Calculated properties

| Crystal | Symmetry | Theory | Remark | Result |
|---|---|---|---|---|
| KTlAl2Br8 | R-3 | r2SCAN+rVV10 | - | valence-band hole effective mass within the ab plane 12 m0; hole effective mass along the c axis 4.7 m0 |
| NiPd2B | Pmma | r2SCAN | - | CIELAB lightness L* 82; a* value -2; color parameter b* 5; CIE 1976 a,b chroma 6 |
| K3SmTb2Te6 | C2/m | HSE06 | 4f levels left out | calculated smallest direct gap 2.54 eV; calculated energy gap including spin-orbit interaction 1.58 eV; calculated direct band gap with SOC 2.41 eV |
| IrAu2Sn6 | Immm | r2SCAN | - | average Bader volume of Ir 24.9 Å³; average Bader volume of Au 25.4 Å³; average Bader volume of Sn 23.2 Å³ |